Simulation summary

Calculations on HgZnTeS (R3m) with r²SCAN+rVV10 (remark: without scattering by electrons) yield a phononic thermal conductivity κph parallel to the crystallographic a axis at 300 K from the BTE at the r2SCAN level of 2.25 W/(m K), a component of the lattice thermal conductivity tensor along b at 300 K (DFT-r2SCAN, BTE) of 2.25 W/(m K), a κL,c(300 K) from DFT (r2SCAN) + phonon BTE of 1.12 W/(m K), a directionally averaged lattice thermal conductivity κl at 300 K for a monoisotopic composition (Peierls–Boltzmann equation, r2SCAN) of 1.89 W/(m K) and a phonon thermal conductivity κph in the direction where it is highest, from the Boltzmann equation with r2SCAN at 300 K of 2.25 W/(m K).
With r²SCAN+rVV10, we obtain for InSbSe3 (P21/m) a phononic thermal conductivity κph parallel to the crystallographic a axis at 300 K from the BTE at the r2SCAN level of 0.83 W/(m K), a component of the lattice thermal conductivity tensor along b at 300 K (DFT-r2SCAN, BTE) of 1.35 W/(m K), a κL,c(300 K) from DFT (r2SCAN) + phonon BTE of 0.92 W/(m K), a phonon MFP at 50% of cumulative κL at 300 K from the Boltzmann transport equation with r2SCAN of 13.0 nm, a directionally averaged lattice thermal conductivity κl at 300 K for a monoisotopic composition (Peierls–Boltzmann equation, r2SCAN) of 1.03 W/(m K) and a τ_4ph⁻¹/τ_tot⁻¹ for heat-carrying modes (r2SCAN-BTE, T = 300 K) of 9.0 %.
Calculations on TiCu2O3 (Cmc21) with DFT (r2SCAN) yield a phononic thermal conductivity κph parallel to the crystallographic a axis at 300 K from the BTE at the r2SCAN level of 2.31 W/(m K), a component of the lattice thermal conductivity tensor along b at 300 K (DFT-r2SCAN, BTE) of 2.17 W/(m K), a κL,c(300 K) from DFT (r2SCAN) + phonon BTE of 1.48 W/(m K), a phonon MFP at 50% of cumulative κL at 300 K from the Boltzmann transport equation with r2SCAN of 3.4 nm, a directionally averaged lattice thermal conductivity κl at 300 K for a monoisotopic composition (Peierls–Boltzmann equation, r2SCAN) of 2.00 W/(m K) and a τ_4ph⁻¹/τ_tot⁻¹ for heat-carrying modes (r2SCAN-BTE, T = 300 K) of 29.0 %.
Calculations on WTh3N6 (Cmc21) with DFT (r2SCAN) yield a phononic thermal conductivity κph parallel to the crystallographic a axis at 300 K from the BTE at the r2SCAN level of 5.17 W/(m K), a component of the lattice thermal conductivity tensor along b at 300 K (DFT-r2SCAN, BTE) of 3.85 W/(m K), a κL,c(300 K) from DFT (r2SCAN) + phonon BTE of 6.57 W/(m K), a phonon MFP at 50% of cumulative κL at 300 K from the Boltzmann transport equation with r2SCAN of 79.0 nm, a directionally averaged lattice thermal conductivity κl at 300 K for a monoisotopic composition (Peierls–Boltzmann equation, r2SCAN) of 5.20 W/(m K) and a τ_4ph⁻¹/τ_tot⁻¹ for heat-carrying modes (r2SCAN-BTE, T = 300 K) of 4.6 %.
With DFT (r2SCAN), we obtain for Ca4Ta2O9 (P-3c1) a phononic thermal conductivity κph parallel to the crystallographic a axis at 300 K from the BTE at the r2SCAN level of 4.74 W/(m K), a component of the lattice thermal conductivity tensor along b at 300 K (DFT-r2SCAN, BTE) of 4.74 W/(m K), a κL,c(300 K) from DFT (r2SCAN) + phonon BTE of 5.08 W/(m K), a phonon MFP at 50% of cumulative κL at 300 K from the Boltzmann transport equation with r2SCAN of 44.0 nm, a directionally averaged lattice thermal conductivity κl at 300 K for a monoisotopic composition (Peierls–Boltzmann equation, r2SCAN) of 4.90 W/(m K) and a τ_4ph⁻¹/τ_tot⁻¹ for heat-carrying modes (r2SCAN-BTE, T = 300 K) of 3.8 %.
Calculations on GaCuTeS (Cc) with DFT (r2SCAN) yield a phononic thermal conductivity κph parallel to the crystallographic a axis at 300 K from the BTE at the r2SCAN level of 7.96 W/(m K), a component of the lattice thermal conductivity tensor along b at 300 K (DFT-r2SCAN, BTE) of 6.98 W/(m K), a κL,c(300 K) from DFT (r2SCAN) + phonon BTE of 8.59 W/(m K), a phonon MFP at 50% of cumulative κL at 300 K from the Boltzmann transport equation with r2SCAN of 147.3 nm, a directionally averaged lattice thermal conductivity κl at 300 K for a monoisotopic composition (Peierls–Boltzmann equation, r2SCAN) of 8.05 W/(m K) and a τ_4ph⁻¹/τ_tot⁻¹ for heat-carrying modes (r2SCAN-BTE, T = 300 K) of 12.1 %.
With DFT (r2SCAN), we obtain for strontium lutetium oxide (Cmcm) a phononic thermal conductivity κph parallel to the crystallographic a axis at 300 K from the BTE at the r2SCAN level of 12.42 W/(m K), a component of the lattice thermal conductivity tensor along b at 300 K (DFT-r2SCAN, BTE) of 7.98 W/(m K), a κL,c(300 K) from DFT (r2SCAN) + phonon BTE of 6.34 W/(m K), a phonon MFP at 50% of cumulative κL at 300 K from the Boltzmann transport equation with r2SCAN of 27.5 nm, a directionally averaged lattice thermal conductivity κl at 300 K for a monoisotopic composition (Peierls–Boltzmann equation, r2SCAN) of 8.93 W/(m K) and a τ_4ph⁻¹/τ_tot⁻¹ for heat-carrying modes (r2SCAN-BTE, T = 300 K) of 7.4 %.
Calculations on In3AlSb4 (P-43m) with r²SCAN+rVV10 yield a phononic thermal conductivity κph parallel to the crystallographic a axis at 300 K from the BTE at the r2SCAN level of 12.19 W/(m K), a component of the lattice thermal conductivity tensor along b at 300 K (DFT-r2SCAN, BTE) of 12.19 W/(m K), a κL,c(300 K) from DFT (r2SCAN) + phonon BTE of 12.19 W/(m K), a phonon MFP at 50% of cumulative κL at 300 K from the Boltzmann transport equation with r2SCAN of 245.7 nm, a directionally averaged lattice thermal conductivity κl at 300 K for a monoisotopic composition (Peierls–Boltzmann equation, r2SCAN) of 12.25 W/(m K) and a τ_4ph⁻¹/τ_tot⁻¹ for heat-carrying modes (r2SCAN-BTE, T = 300 K) of 20.2 %.
With DFT (r2SCAN), we obtain for pyrite-type CdSe2 a phononic thermal conductivity κph parallel to the crystallographic a axis at 300 K from the BTE at the r2SCAN level of 1.55 W/(m K), a component of the lattice thermal conductivity tensor along b at 300 K (DFT-r2SCAN, BTE) of 1.55 W/(m K), a κL,c(300 K) from DFT (r2SCAN) + phonon BTE of 1.55 W/(m K), a phonon MFP at 50% of cumulative κL at 300 K from the Boltzmann transport equation with r2SCAN of 23.4 nm, a directionally averaged lattice thermal conductivity κl at 300 K for a monoisotopic composition (Peierls–Boltzmann equation, r2SCAN) of 1.56 W/(m K) and a τ_4ph⁻¹/τ_tot⁻¹ for heat-carrying modes (r2SCAN-BTE, T = 300 K) of 11.1 %.
Calculations on BiLa3O7 (Cmcm) with DFT (r2SCAN) yield a phononic thermal conductivity κph parallel to the crystallographic a axis at 300 K from the BTE at the r2SCAN level of 2.43 W/(m K), a component of the lattice thermal conductivity tensor along b at 300 K (DFT-r2SCAN, BTE) of 3.05 W/(m K), a κL,c(300 K) from DFT (r2SCAN) + phonon BTE of 4.10 W/(m K), a phonon MFP at 50% of cumulative κL at 300 K from the Boltzmann transport equation with r2SCAN of 37.7 nm, a directionally averaged lattice thermal conductivity κl at 300 K for a monoisotopic composition (Peierls–Boltzmann equation, r2SCAN) of 3.20 W/(m K) and a τ_4ph⁻¹/τ_tot⁻¹ for heat-carrying modes (r2SCAN-BTE, T = 300 K) of 16.6 %.
Calculations on stannite InZn2CuS4 with DFT (r2SCAN) yield a phononic thermal conductivity κph parallel to the crystallographic a axis at 300 K from the BTE at the r2SCAN level of 13.70 W/(m K), a component of the lattice thermal conductivity tensor along b at 300 K (DFT-r2SCAN, BTE) of 13.70 W/(m K), a κL,c(300 K) from DFT (r2SCAN) + phonon BTE of 13.58 W/(m K), a phonon MFP at 50% of cumulative κL at 300 K from the Boltzmann transport equation with r2SCAN of 239.9 nm, a directionally averaged lattice thermal conductivity κl at 300 K for a monoisotopic composition (Peierls–Boltzmann equation, r2SCAN) of 13.85 W/(m K) and a τ_4ph⁻¹/τ_tot⁻¹ for heat-carrying modes (r2SCAN-BTE, T = 300 K) of 16.6 %.
Calculations on BeCd3Te4 (P-43m) with r²SCAN+rVV10 yield a phononic thermal conductivity κph parallel to the crystallographic a axis at 300 K from the BTE at the r2SCAN level of 4.47 W/(m K), a component of the lattice thermal conductivity tensor along b at 300 K (DFT-r2SCAN, BTE) of 4.47 W/(m K), a κL,c(300 K) from DFT (r2SCAN) + phonon BTE of 4.47 W/(m K), a phonon MFP at 50% of cumulative κL at 300 K from the Boltzmann transport equation with r2SCAN of 67.6 nm, a directionally averaged lattice thermal conductivity κl at 300 K for a monoisotopic composition (Peierls–Boltzmann equation, r2SCAN) of 4.55 W/(m K) and a τ_4ph⁻¹/τ_tot⁻¹ for heat-carrying modes (r2SCAN-BTE, T = 300 K) of 21.8 %.
With r²SCAN+rVV10, we obtain for PbAu2F8 (P-1) a phononic thermal conductivity κph parallel to the crystallographic a axis at 300 K from the BTE at the r2SCAN level of 2.08 W/(m K), a component of the lattice thermal conductivity tensor along b at 300 K (DFT-r2SCAN, BTE) of 1.34 W/(m K), a κL,c(300 K) from DFT (r2SCAN) + phonon BTE of 2.02 W/(m K), a phonon MFP at 50% of cumulative κL at 300 K from the Boltzmann transport equation with r2SCAN of 14.2 nm, a directionally averaged lattice thermal conductivity κl at 300 K for a monoisotopic composition (Peierls–Boltzmann equation, r2SCAN) of 2.15 W/(m K) and a τ_4ph⁻¹/τ_tot⁻¹ for heat-carrying modes (r2SCAN-BTE, T = 300 K) of 13.3 %.
With DFT (r2SCAN), we obtain for Gd2BaS4 (Pnma) (remark: without scattering by spins) a phononic thermal conductivity κph parallel to the crystallographic a axis at 300 K from the BTE at the r2SCAN level of 2.00 W/(m K), a component of the lattice thermal conductivity tensor along b at 300 K (DFT-r2SCAN, BTE) of 4.44 W/(m K), a κL,c(300 K) from DFT (r2SCAN) + phonon BTE of 2.35 W/(m K), a directionally averaged lattice thermal conductivity κl at 300 K for a monoisotopic composition (Peierls–Boltzmann equation, r2SCAN) of 2.95 W/(m K) and a phonon thermal conductivity κph in the direction where it is highest, from the Boltzmann equation with r2SCAN at 300 K of 4.44 W/(m K).
Calculations on InAuS2 (P63/mmc) with DFT (r2SCAN) yield a phononic thermal conductivity κph parallel to the crystallographic a axis at 300 K from the BTE at the r2SCAN level of 5.58 W/(m K), a component of the lattice thermal conductivity tensor along b at 300 K (DFT-r2SCAN, BTE) of 5.58 W/(m K), a κL,c(300 K) from DFT (r2SCAN) + phonon BTE of 13.09 W/(m K), a phonon MFP at 50% of cumulative κL at 300 K from the Boltzmann transport equation with r2SCAN of 66.1 nm, a directionally averaged lattice thermal conductivity κl at 300 K for a monoisotopic composition (Peierls–Boltzmann equation, r2SCAN) of 8.12 W/(m K) and a τ_4ph⁻¹/τ_tot⁻¹ for heat-carrying modes (r2SCAN-BTE, T = 300 K) of 11.1 %.
With r²SCAN+rVV10, we obtain for Ga2Si4O11 (P1) a phononic thermal conductivity κph parallel to the crystallographic a axis at 300 K from the BTE at the r2SCAN level of 8.78 W/(m K), a component of the lattice thermal conductivity tensor along b at 300 K (DFT-r2SCAN, BTE) of 8.49 W/(m K), a κL,c(300 K) from DFT (r2SCAN) + phonon BTE of 1.55 W/(m K), a phonon MFP at 50% of cumulative κL at 300 K from the Boltzmann transport equation with r2SCAN of 14.2 nm, a directionally averaged lattice thermal conductivity κl at 300 K for a monoisotopic composition (Peierls–Boltzmann equation, r2SCAN) of 6.53 W/(m K) and a τ_4ph⁻¹/τ_tot⁻¹ for heat-carrying modes (r2SCAN-BTE, T = 300 K) of 18.0 %.
With r²SCAN+D4, we obtain for AsSe2 (C2) a phononic thermal conductivity κph parallel to the crystallographic a axis at 300 K from the BTE at the r2SCAN level of 1.28 W/(m K), a component of the lattice thermal conductivity tensor along b at 300 K (DFT-r2SCAN, BTE) of 1.05 W/(m K), a κL,c(300 K) from DFT (r2SCAN) + phonon BTE of 0.58 W/(m K), a τ_4ph⁻¹/τ_tot⁻¹ for heat-carrying modes (r2SCAN-BTE, T = 300 K) of 17.2 %, a phonon MFP at 50% of cumulative κL at 300 K from the Boltzmann transport equation with r2SCAN of 9.1 nm and a directionally averaged lattice thermal conductivity κl at 300 K for a monoisotopic composition (Peierls–Boltzmann equation, r2SCAN) of 0.87 W/(m K).
Calculations on rhodium diarsenide (P21/c) with DFT (r2SCAN) yield a phononic thermal conductivity κph parallel to the crystallographic a axis at 300 K from the BTE at the r2SCAN level of 27.23 W/(m K), a component of the lattice thermal conductivity tensor along b at 300 K (DFT-r2SCAN, BTE) of 30.57 W/(m K), a κL,c(300 K) from DFT (r2SCAN) + phonon BTE of 29.48 W/(m K), a phonon MFP at 50% of cumulative κL at 300 K from the Boltzmann transport equation with r2SCAN of 80.8 nm, a directionally averaged lattice thermal conductivity κl at 300 K for a monoisotopic composition (Peierls–Boltzmann equation, r2SCAN) of 28.54 W/(m K) and a τ_4ph⁻¹/τ_tot⁻¹ for heat-carrying modes (r2SCAN-BTE, T = 300 K) of 4.8 %.
With r²SCAN+D4, we obtain for HfS2Br2 (C2/m) a phononic thermal conductivity κph parallel to the crystallographic a axis at 300 K from the BTE at the r2SCAN level of 4.03 W/(m K), a component of the lattice thermal conductivity tensor along b at 300 K (DFT-r2SCAN, BTE) of 5.98 W/(m K), a κL,c(300 K) from DFT (r2SCAN) + phonon BTE of 1.12 W/(m K), a τ_4ph⁻¹/τ_tot⁻¹ for heat-carrying modes (r2SCAN-BTE, T = 300 K) of 7.6 %, a phonon MFP at 50% of cumulative κL at 300 K from the Boltzmann transport equation with r2SCAN of 46.0 nm and a directionally averaged lattice thermal conductivity κl at 300 K for a monoisotopic composition (Peierls–Boltzmann equation, r2SCAN) of 3.57 W/(m K).
Calculations on Cu2InBS4 (I-4) with DFT (r2SCAN) yield a phononic thermal conductivity κph parallel to the crystallographic a axis at 300 K from the BTE at the r2SCAN level of 4.37 W/(m K), a component of the lattice thermal conductivity tensor along b at 300 K (DFT-r2SCAN, BTE) of 4.37 W/(m K), a κL,c(300 K) from DFT (r2SCAN) + phonon BTE of 4.26 W/(m K), a phonon MFP at 50% of cumulative κL at 300 K from the Boltzmann transport equation with r2SCAN of 64.4 nm, a directionally averaged lattice thermal conductivity κl at 300 K for a monoisotopic composition (Peierls–Boltzmann equation, r2SCAN) of 4.38 W/(m K) and a τ_4ph⁻¹/τ_tot⁻¹ for heat-carrying modes (r2SCAN-BTE, T = 300 K) of 12.9 %.
Calculations on Bi3ScSe6 (P21/m) with r²SCAN+rVV10 yield a phononic thermal conductivity κph parallel to the crystallographic a axis at 300 K from the BTE at the r2SCAN level of 0.51 W/(m K), a component of the lattice thermal conductivity tensor along b at 300 K (DFT-r2SCAN, BTE) of 0.94 W/(m K), a κL,c(300 K) from DFT (r2SCAN) + phonon BTE of 0.40 W/(m K), a phonon MFP at 50% of cumulative κL at 300 K from the Boltzmann transport equation with r2SCAN of 5.6 nm, a directionally averaged lattice thermal conductivity κl at 300 K for a monoisotopic composition (Peierls–Boltzmann equation, r2SCAN) of 0.63 W/(m K) and a τ_4ph⁻¹/τ_tot⁻¹ for heat-carrying modes (r2SCAN-BTE, T = 300 K) of 10.5 %.
Calculations on Cr4SiS8 (F-43m) with DFT (r2SCAN) (remark: without scattering by spins) yield a phononic thermal conductivity κph parallel to the crystallographic a axis at 300 K from the BTE at the r2SCAN level of 13.44 W/(m K), a component of the lattice thermal conductivity tensor along b at 300 K (DFT-r2SCAN, BTE) of 13.44 W/(m K), a κL,c(300 K) from DFT (r2SCAN) + phonon BTE of 13.44 W/(m K), a directionally averaged lattice thermal conductivity κl at 300 K for a monoisotopic composition (Peierls–Boltzmann equation, r2SCAN) of 13.54 W/(m K) and a phonon thermal conductivity κph in the direction where it is highest, from the Boltzmann equation with r2SCAN at 300 K of 13.44 W/(m K).
With DFT (r2SCAN), we obtain for Be2Y2SiO7 (P-421m) a phononic thermal conductivity κph parallel to the crystallographic a axis at 300 K from the BTE at the r2SCAN level of 7.42 W/(m K), a component of the lattice thermal conductivity tensor along b at 300 K (DFT-r2SCAN, BTE) of 7.42 W/(m K), a κL,c(300 K) from DFT (r2SCAN) + phonon BTE of 8.24 W/(m K), a phonon MFP at 50% of cumulative κL at 300 K from the Boltzmann transport equation with r2SCAN of 68.5 nm, a directionally averaged lattice thermal conductivity κl at 300 K for a monoisotopic composition (Peierls–Boltzmann equation, r2SCAN) of 7.71 W/(m K) and a τ_4ph⁻¹/τ_tot⁻¹ for heat-carrying modes (r2SCAN-BTE, T = 300 K) of 5.1 %.
Calculations on SnCdCu2Te2Se2 (Fmm2) with DFT (r2SCAN) (remark: without scattering by electrons) yield a phononic thermal conductivity κph parallel to the crystallographic a axis at 300 K from the BTE at the r2SCAN level of 4.44 W/(m K), a component of the lattice thermal conductivity tensor along b at 300 K (DFT-r2SCAN, BTE) of 4.30 W/(m K), a κL,c(300 K) from DFT (r2SCAN) + phonon BTE of 3.64 W/(m K), a directionally averaged lattice thermal conductivity κl at 300 K for a monoisotopic composition (Peierls–Boltzmann equation, r2SCAN) of 4.16 W/(m K) and a phonon thermal conductivity κph in the direction where it is highest, from the Boltzmann equation with r2SCAN at 300 K of 4.44 W/(m K).
Calculations on Cd3CaO4 (Imm2) with DFT (r2SCAN) yield a phononic thermal conductivity κph parallel to the crystallographic a axis at 300 K from the BTE at the r2SCAN level of 9.79 W/(m K), a component of the lattice thermal conductivity tensor along b at 300 K (DFT-r2SCAN, BTE) of 15.73 W/(m K), a κL,c(300 K) from DFT (r2SCAN) + phonon BTE of 7.48 W/(m K), a phonon MFP at 50% of cumulative κL at 300 K from the Boltzmann transport equation with r2SCAN of 79.5 nm, a directionally averaged lattice thermal conductivity κl at 300 K for a monoisotopic composition (Peierls–Boltzmann equation, r2SCAN) of 11.15 W/(m K) and a τ_4ph⁻¹/τ_tot⁻¹ for heat-carrying modes (r2SCAN-BTE, T = 300 K) of 12.1 %.
Calculations on melilite-type CdBa2Ge2O7 with DFT (r2SCAN) yield a phononic thermal conductivity κph parallel to the crystallographic a axis at 300 K from the BTE at the r2SCAN level of 1.39 W/(m K), a component of the lattice thermal conductivity tensor along b at 300 K (DFT-r2SCAN, BTE) of 1.39 W/(m K), a κL,c(300 K) from DFT (r2SCAN) + phonon BTE of 1.15 W/(m K), a phonon MFP at 50% of cumulative κL at 300 K from the Boltzmann transport equation with r2SCAN of 17.6 nm, a directionally averaged lattice thermal conductivity κl at 300 K for a monoisotopic composition (Peierls–Boltzmann equation, r2SCAN) of 1.31 W/(m K) and a τ_4ph⁻¹/τ_tot⁻¹ for heat-carrying modes (r2SCAN-BTE, T = 300 K) of 14.9 %.
As measured, BAs (F-43m) has a thermal conductivity of 11.4 W/(cm K) (zincblende) and a thermal conductivity of 1300 W/(m K) (cubic). With DFT (r2SCAN), we obtain for cubic BAs (F-43m) a phononic thermal conductivity κph parallel to the crystallographic a axis at 300 K from the BTE at the r2SCAN level of 1412.33 W/(m K), a component of the lattice thermal conductivity tensor along b at 300 K (DFT-r2SCAN, BTE) of 1412.33 W/(m K), a κL,c(300 K) from DFT (r2SCAN) + phonon BTE of 1412.33 W/(m K), a phonon MFP at 50% of cumulative κL at 300 K from the Boltzmann transport equation with r2SCAN of 1301.4 nm, a directionally averaged lattice thermal conductivity κl at 300 K for a monoisotopic composition (Peierls–Boltzmann equation, r2SCAN) of 1660.36 W/(m K) and a τ_4ph⁻¹/τ_tot⁻¹ for heat-carrying modes (r2SCAN-BTE, T = 300 K) of 24.0 %.
Calculations on Be2BaN2 (I4/mcm) with DFT (r2SCAN) yield a phononic thermal conductivity κph parallel to the crystallographic a axis at 300 K from the BTE at the r2SCAN level of 17.12 W/(m K), a component of the lattice thermal conductivity tensor along b at 300 K (DFT-r2SCAN, BTE) of 17.12 W/(m K), a κL,c(300 K) from DFT (r2SCAN) + phonon BTE of 5.43 W/(m K), a phonon MFP at 50% of cumulative κL at 300 K from the Boltzmann transport equation with r2SCAN of 17.2 nm, a directionally averaged lattice thermal conductivity κl at 300 K for a monoisotopic composition (Peierls–Boltzmann equation, r2SCAN) of 13.28 W/(m K) and a τ_4ph⁻¹/τ_tot⁻¹ for heat-carrying modes (r2SCAN-BTE, T = 300 K) of 8.4 %.
With DFT (r2SCAN), we obtain for spinel magnesium orthogermanate a phononic thermal conductivity κph parallel to the crystallographic a axis at 300 K from the BTE at the r2SCAN level of 34.27 W/(m K), a component of the lattice thermal conductivity tensor along b at 300 K (DFT-r2SCAN, BTE) of 34.27 W/(m K), a κL,c(300 K) from DFT (r2SCAN) + phonon BTE of 34.27 W/(m K), a phonon MFP at 50% of cumulative κL at 300 K from the Boltzmann transport equation with r2SCAN of 116.5 nm, a directionally averaged lattice thermal conductivity κl at 300 K for a monoisotopic composition (Peierls–Boltzmann equation, r2SCAN) of 35.79 W/(m K) and a τ_4ph⁻¹/τ_tot⁻¹ for heat-carrying modes (r2SCAN-BTE, T = 300 K) of 2.4 %.
With r²SCAN+rVV10, we obtain for Y2TeS2 (P-3m1) a phononic thermal conductivity κph parallel to the crystallographic a axis at 300 K from the BTE at the r2SCAN level of 3.10 W/(m K), a component of the lattice thermal conductivity tensor along b at 300 K (DFT-r2SCAN, BTE) of 3.10 W/(m K), a κL,c(300 K) from DFT (r2SCAN) + phonon BTE of 3.80 W/(m K), a phonon MFP at 50% of cumulative κL at 300 K from the Boltzmann transport equation with r2SCAN of 19.7 nm, a directionally averaged lattice thermal conductivity κl at 300 K for a monoisotopic composition (Peierls–Boltzmann equation, r2SCAN) of 3.37 W/(m K) and a τ_4ph⁻¹/τ_tot⁻¹ for heat-carrying modes (r2SCAN-BTE, T = 300 K) of 8.0 %.
Calculations on BaNa2Si2O6 (P21) with DFT (r2SCAN) yield a phononic thermal conductivity κph parallel to the crystallographic a axis at 300 K from the BTE at the r2SCAN level of 0.98 W/(m K), a component of the lattice thermal conductivity tensor along b at 300 K (DFT-r2SCAN, BTE) of 2.17 W/(m K), a κL,c(300 K) from DFT (r2SCAN) + phonon BTE of 1.26 W/(m K), a phonon MFP at 50% of cumulative κL at 300 K from the Boltzmann transport equation with r2SCAN of 6.3 nm, a directionally averaged lattice thermal conductivity κl at 300 K for a monoisotopic composition (Peierls–Boltzmann equation, r2SCAN) of 1.48 W/(m K) and a τ_4ph⁻¹/τ_tot⁻¹ for heat-carrying modes (r2SCAN-BTE, T = 300 K) of 19.0 %.
Calculations on MgNa2GeO4 (Pc) with DFT (r2SCAN) yield a phononic thermal conductivity κph parallel to the crystallographic a axis at 300 K from the BTE at the r2SCAN level of 7.10 W/(m K), a component of the lattice thermal conductivity tensor along b at 300 K (DFT-r2SCAN, BTE) of 6.23 W/(m K), a κL,c(300 K) from DFT (r2SCAN) + phonon BTE of 8.27 W/(m K), a phonon MFP at 50% of cumulative κL at 300 K from the Boltzmann transport equation with r2SCAN of 52.7 nm, a directionally averaged lattice thermal conductivity κl at 300 K for a monoisotopic composition (Peierls–Boltzmann equation, r2SCAN) of 7.50 W/(m K) and a τ_4ph⁻¹/τ_tot⁻¹ for heat-carrying modes (r2SCAN-BTE, T = 300 K) of 7.8 %.